| formula | space group | system | theory | median free path (heat carriers) [nm] | median speed (heat carriers) [km/s] | median lifetime (heat carriers) [ps] |
|---|---|---|---|---|---|---|
| CrNbO4 | C2/m | at 300 K | r²SCAN+U | 87 | 3.7 | 18 |